First-principles data

r2SCAN+rVV10 predicts that Rb2BiScTe4 [P2/m] has an electrons per atom (filled shells, Rb 4p) of 6.0, a band centre from the valence band top (filled shells, Rb 4p) of -11.18 eV, an electrons per atom (filled shells, Bi 6s) of 2.0, a band centre from the valence band top (filled shells, Bi 6s) of -10.27 eV, an electrons per atom (filled shells, Bi 6p) of 2.5 and an electrons per atom (filled shells, Sc 3d) of 1.6.

r²SCAN predicts that BaCaAu2In2 [P-3m1] has an electrons per atom (filled shells, Ba 5p) of 6.0, a band centre from the Fermi level (filled shells, Ba 5p) of -14.02 eV, an electrons per atom (filled shells, Au 5d) of 9.7, a band centre from the Fermi level (filled shells, Au 5d) of -4.57 eV, an electrons per atom (filled shells, In 5s) of 1.6 and a band centre from the Fermi level (filled shells, In 5s) of -5.40 eV.

r²SCAN gives Pt5RhTi2 [#55] an electrons per atom (filled shells, Ti 3d) of 2.7, a band centre from the Fermi level (filled shells, Ti 3d) of -3.14 eV, an electrons per atom (filled shells, Rh 4d) of 8.3, a band centre from the Fermi level (filled shells, Rh 4d) of -2.92 eV, an electrons per atom (filled shells, Pt 5d) of 8.9 and a band centre from the Fermi level (filled shells, Pt 5d) of -3.99 eV.

r2SCAN+rVV10 gives ZnRhBa2N [#11] an electrons per atom (filled shells, Ba 5p) of 6.0, a band centre from the Fermi level (filled shells, Ba 5p) of -13.37 eV, an electrons per atom (filled shells, Rh 4d) of 8.5, a band centre from the Fermi level (filled shells, Rh 4d) of -2.25 eV, an electrons per atom (filled shells, Zn 3d) of 10 and a band centre from the Fermi level (filled shells, Zn 3d) of -7.11 eV.

r2SCAN+U gives CuCoS2O8 [#14] an electrons per atom (filled shells, Cu 3d) of 9.2, a band centre from the valence band top (filled shells, Cu 3d) of -1.99 eV, an electrons per atom (filled shells, Co 3d) of 7.2, a band centre from the valence band top (filled shells, Co 3d) of -2.37 eV, an electrons per atom (filled shells, S 3p) of 1.2 and a band centre from the valence band top (filled shells, S 3p) of -7.02 eV.

r2SCAN+rVV10 predicts that C7H11N3O4 [#4] has an electrons per atom (filled shells, N 2p) of 3.1 and a band centre from the valence band top (filled shells, N 2p) of -4.68 eV.

r²SCAN gives Y3PdAg2 [P4/mmm] an electrons per atom (filled shells, Y 4d) of 2.1, a band centre from the Fermi level (filled shells, Y 4d) of -2.01 eV, an electrons per atom (filled shells, Pd 4d) of 9.3, a band centre from the Fermi level (filled shells, Pd 4d) of -3.31 eV, an electrons per atom (filled shells, Ag 4d) of 9.7 and a band centre from the Fermi level (filled shells, Ag 4d) of -5.26 eV.

r²SCAN predicts that InCu4Gd [#216] has an electrons per atom (filled shells, In 5s) of 1.2, a band centre from the Fermi level (filled shells, In 5s) of -6.19 eV, an electrons per atom (filled shells, In 5p) of 2.8 and a band centre from the Fermi level (filled shells, In 5p) of -2.75 eV.

r²SCAN predicts that Cu3Ni [#47] has an electrons per atom (filled shells, Ni 3d) of 9.0, a band centre from the Fermi level (filled shells, Ni 3d) of -1.37 eV, an electrons per atom (filled shells, Cu 3d) of 9.8 and a band centre from the Fermi level (filled shells, Cu 3d) of -2.96 eV.

r2SCAN+rVV10 gives ZrGaBa2Se5 [#36] an electrons per atom (filled shells, Ba 5p) of 6.0, a band centre from the Fermi level (filled shells, Ba 5p) of -14.13 eV, an electrons per atom (filled shells, Ga 4s) of 1.2, a band centre from the Fermi level (filled shells, Ga 4s) of -8.07 eV, an electrons per atom (filled shells, Ga 4p) of 1.7 and an electrons per atom (filled shells, Zr 4d) of 2.7.

r2SCAN+rVV10 gives H2Te2O3F4 [#43] an electrons per atom (filled shells, H 1s) of 0.3, a band centre from the valence band top (filled shells, H 1s) of -6.07 eV, an electrons per atom (filled shells, Te 5s) of 1.5, a band centre from the valence band top (filled shells, Te 5s) of -7.44 eV, an electrons per atom (filled shells, Te 5p) of 1.7 and a band centre from the valence band top (filled shells, Te 5p) of -4.06 eV.

r²SCAN gives GaRhTiMg [#216] an electrons per atom (filled shells, Ti 3d) of 3.0, a band centre from the valence band top (filled shells, Ti 3d) of -1.45 eV, an electrons per atom (filled shells, Rh 4d) of 8.4, a band centre from the valence band top (filled shells, Rh 4d) of -2.65 eV, an electrons per atom (filled shells, Ga 4s) of 1.3 and a band centre from the valence band top (filled shells, Ga 4s) of -7.08 eV.

r2SCAN+U gives AgMn3H2As3O12 [#15] an electrons per atom (filled shells, Ag 4d) of 9.9, a band centre from the valence band top (filled shells, Ag 4d) of -1.91 eV, an electrons per atom (filled shells, Mn 3d) of 5.2, a band centre from the valence band top (filled shells, Mn 3d) of -2.29 eV, an electrons per atom (filled shells, H 1s) of 0.4 and a band centre from the valence band top (filled shells, H 1s) of -8.77 eV.

r²SCAN gives AgPtRh2Ba6 [#146] an electrons per atom (filled shells, Ag 4d) of 9.9 and a band centre from the Fermi level (filled shells, Ag 4d) of -5.01 eV.

r²SCAN predicts that Ho-124 (Cu4HoBa2O8) has an electrons per atom (filled shells, O 2p) of 5.1 and a band centre from the Fermi level (filled shells, O 2p) of -3.20 eV.

r²SCAN predicts that GaAgCa6 [#139] has an electrons per atom (filled shells, Ag 4d) of 9.9, a band centre from the Fermi level (filled shells, Ag 4d) of -4.85 eV, an electrons per atom (filled shells, Ga 4s) of 1.7, a band centre from the Fermi level (filled shells, Ga 4s) of -5.74 eV, an electrons per atom (filled shells, Ga 4p) of 3.5 and a band centre from the Fermi level (filled shells, Ga 4p) of -1.18 eV.

r²SCAN gives Zr4CAs2N [#164] an electrons per atom (filled shells, Zr 4d) of 2.8, a band centre from the Fermi level (filled shells, Zr 4d) of -2.90 eV, an electrons per atom (filled shells, C 2p) of 3.3, a band centre from the Fermi level (filled shells, C 2p) of -2.98 eV, an electrons per atom (filled shells, As 4s) of 1.5 and a band centre from the Fermi level (filled shells, As 4s) of -11.03 eV.

r2SCAN+U gives CuMn2Fe3P6O24 [#1] an electrons per atom (filled shells, Cu 3d) of 8.9, a band centre from the valence band top (filled shells, Cu 3d) of -4.84 eV, an electrons per atom (filled shells, Mn 3d) of 4.8, a band centre from the valence band top (filled shells, Mn 3d) of -3.86 eV, an electrons per atom (filled shells, Fe 3d) of 5.6 and a band centre from the valence band top (filled shells, Fe 3d) of -5.76 eV.

r2SCAN+rVV10 gives ZrAgBa2S5 [#36] an electrons per atom (filled shells, Ag 4d) of 9.6, a band centre from the Fermi level (filled shells, Ag 4d) of -3.85 eV, an electrons per atom (filled shells, Ba 5p) of 6.0, a band centre from the Fermi level (filled shells, Ba 5p) of -12.09 eV, an electrons per atom (filled shells, Zr 4d) of 2.5 and an electrons per atom (filled shells, S 3p) of 5.0.

r2SCAN+rVV10 predicts that SbI5F6 [P-1] has an electrons per atom (filled shells, Sb 5s) of 0.6, a band centre from the valence band top (filled shells, Sb 5s) of -9.66 eV, an electrons per atom (filled shells, Sb 5p) of 0.8, a band centre from the valence band top (filled shells, Sb 5p) of -6.49 eV, an electrons per atom (filled shells, I 5p) of 4.7 and a band centre from the valence band top (filled shells, I 5p) of -2.18 eV.

r2SCAN+rVV10 predicts that ZrTlRbBr6 [#163] has an electrons per atom (filled shells, Br 4p) of 5.4 and a band centre from the valence band top (filled shells, Br 4p) of -1.46 eV.

r2SCAN+rVV10 gives AlK3Br6 [#36] an electrons per atom (filled shells, K 3p) of 6.0, a band centre from the valence band top (filled shells, K 3p) of -12.33 eV, an electrons per atom (filled shells, Al 3p) of 1.5, an electrons per atom (filled shells, Br 4p) of 5.6 and a band centre from the valence band top (filled shells, Br 4p) of -1.85 eV.

r²SCAN predicts that CeFe2Si2 [I4/mmm] has an electrons per atom (filled shells, Si 3p) of 3.0 and a band centre from the Fermi level (filled shells, Si 3p) of -3.08 eV.

r²SCAN gives Hf2ZrIr2In3 [Amm2] an electrons per atom (filled shells, Hf 5d) of 3.0, a band centre from the Fermi level (filled shells, Hf 5d) of -2.95 eV, an electrons per atom (filled shells, Zr 4d) of 3.0, a band centre from the Fermi level (filled shells, Zr 4d) of -2.75 eV, an electrons per atom (filled shells, Ir 5d) of 8.0 and a band centre from the Fermi level (filled shells, Ir 5d) of -3.34 eV.

r²SCAN gives RhLiGeO4 [#74] an electrons per atom (filled shells, Rh 4d) of 7.3, a band centre from the valence band top (filled shells, Rh 4d) of -1.99 eV, an electrons per atom (filled shells, Ge 4s) of 0.7, a band centre from the valence band top (filled shells, Ge 4s) of -8.33 eV, an electrons per atom (filled shells, Ge 4p) of 0.9 and a band centre from the valence band top (filled shells, Ge 4p) of -6.01 eV.

r²SCAN predicts that LaRu2Zn3 [P6/mmm] has an electrons per atom (filled shells, Zn 3d) of 9.9 and a band centre from the Fermi level (filled shells, Zn 3d) of -7.30 eV.

r²SCAN predicts that OsFrF6 [#148] has an electrons per atom (filled shells, Os 5d) of 5.0, a band centre from the valence band top (filled shells, Os 5d) of -4.26 eV, an electrons per atom (filled shells, F 2p) of 5.5 and a band centre from the valence band top (filled shells, F 2p) of -3.85 eV.

r²SCAN predicts that MgIrPdIn [F-43m] has an electrons per atom (filled shells, In 5p) of 2.4 and a band centre from the Fermi level (filled shells, In 5p) of -3.86 eV.

r²SCAN gives In2Zn2Ti3 [#65] an electrons per atom (filled shells, In 5p) of 2.7 and a band centre from the Fermi level (filled shells, In 5p) of -3.18 eV.

r²SCAN gives Sc3YC2Te2 [#156] an electrons per atom (filled shells, Te 5p) of 4.6 and a band centre from the Fermi level (filled shells, Te 5p) of -3.31 eV.

r²SCAN gives AuAg2Cu2Pd2 [#12] an electrons per atom (filled shells, Au 5d) of 9.8 and a band centre from the Fermi level (filled shells, Au 5d) of -4.60 eV.

r²SCAN gives Al3IrBa [#74] an electrons per atom (filled shells, Ba 5p) of 5.9, a band centre from the Fermi level (filled shells, Ba 5p) of -13.94 eV, an electrons per atom (filled shells, Ir 5d) of 8.3, a band centre from the Fermi level (filled shells, Ir 5d) of -3.49 eV, an electrons per atom (filled shells, Al 3p) of 2.3 and a band centre from the Fermi level (filled shells, Al 3p) of -3.28 eV.